Computed values

DFT (r2SCAN) gives HfO2: polar orthorhombic HfO2 with 1 N added and 3 O removed, in charge state −1, structure 12aa43 an energy from the start of -0.47 eV. PBEsol gives Si: the Si(001) surface with 1 Cl, 1 F and 2 H added, structure 809bd2 an energy from the start of -2.58 eV. DFT (r2SCAN) gives SiC: 4H-SiC with 1 O added, and 2 C and 1 Si removed, in charge state +2, structure 9eb06c an energy from the start of -3.25 eV.